Computed values

Compound & System & Theory & Remark & log10 of the high-pressure-limit rate constant (cm³ molecule⁻¹ s⁻¹) at 100 °C & log10 of the high-pressure-limit rate constant (cm³ molecule⁻¹ s⁻¹) at 200 °C & log10 of the high-pressure-limit rate constant (cm³ molecule⁻¹ s⁻¹) at 300 °C & log10 of the high-pressure-limit rate constant (cm³ molecule⁻¹ s⁻¹) at 400 °C \\
\hline
the gas-phase abstraction SiH(CH3)3 + CF3 → SiH(CH2)(CH3)2 + CHF3 & - & transition-state theory with Eckart tunneling on PW6B95-D3(BJ)//ωB97X-D3(BJ) & - & -17.6 & -16.9 & -16.4 & -16.0 \\
gas-phase protolysis Pt(CH3)2(cod) + CH3CH2OH → Pt(CH3CH2O)(CH3)(cod) + CH4 & cod: 1,5-cyclooctadiene & transition-state theory with Eckart tunneling on PW6B95-D3(BJ)//ωB97X-D3(BJ) & the same calculation in ωB97M-V missed its lab check on rates & -32.6 & -29.2 & -26.8 & -25.2 \\